Calculated properties

* CaRhGeSi2 (space group I4mm), (100)-oriented surface, 4.2 Å slab: SCAN+rVV10 (remark: doubtful) density of states within about 0.2 eV of the Fermi level 0.498 states/eV per atom